DFT results

compound & symmetry & case & observed & theory & remark & result \\
\hline
Sb$_{2}$S$_{3}$ & P$\bar{1}$ & 2D slab, 1 monolayer & - & LDA & - & m$_{h}$* (harmonic average over directions) 1.082 m₀ \\
Ag$_{5}$Sn$_{2}$ & P$\bar{1}$ & Au$_{Ag}$ (next to 8 Ag and 4 Sn), substituted fraction x = 1/20 & - & HSE12s & - & DOS near E$_{F}$ (about ±0.4 eV) 0.267 states/eV per atom \\
alpha-USi$_{2}$ & - & (100) surface plane, 5.8 Å thick layer & USi2 (phase not stated): work function 3 eV (thermionic emission) & HSEsol & - & workfunction 3.83 eV \\
In3Ga5Se4S4 & P1 & - & - & PBE0 & - & theoretical largest energy gap near the Fermi level 2.016 eV; theoretical occupied-unoccupied gap 2.016 eV \\
TiV$_{8}$Mo$_{3}$ & P3m1 & Pb$_{Mo}$ (next to 3 Mo, 1 Ti and 12 V), substituted fraction x = 1/9 & - & v2-sregTM & - & DOS near E$_{F}$ (about ±0.4 eV) 0.897 states/eV per atom \\
Gd$_{3}$CuSnS$_{7}$ & P6$_{3}$ & neutral Va$_{S}$ (site 1 of 3), periodic cell with 24 atoms & - & GGA-PBEsol & - & largest host-atom relaxation distance 0.391 Å \\
YAgAl & P$\bar{6}$2m & - & - & HSE & - & DOS near E$_{F}$ (about ±0.2 eV) 0.491 states/eV per atom \\
PbMnBr$_{4}$ & P2/m & 2D slab, 2 ML & - & r2SCAN+D3(BJ) & - & largest atomic spin magnetic moment 4.626 Bohr magnetons \\
Ca$_{3}$Pd$_{2}$In$_{3}$Ge & P$\bar{6}$2m & (10$\bar{1}$0) surface plane, 19.7 Å thick layer & - & r²SCAN & - & E$_{surf}$ 0.88 J m-2 \\
Ta$_{2}$W$_{3}$Mo$_{4}$ & P$\bar{3}$m1 & (11$\bar{2}$0) surface plane, 6.7 Å thick layer & - & r2SCAN+SOC & - & workfunction 4.75 eV \\
Mn$_{3}$Cu$_{4}$Ge$_{2}$ & P$\bar{6}$2m & As$_{Ge}$, substituted fraction x = 1/6 & - & GGA-PBEsol & - & DOS near E$_{F}$ (about ±0.4 eV) 0.600 states/eV per atom; spin polarisation near the Fermi level -28.90 %; largest atomic spin magnetic moment 3.055 Bohr magnetons \\
SnGeSb4Te8 & Pm & sheet, 1 layer & - & HSEsol & doubtful & VBM depth below vacuum 5.54 eV \\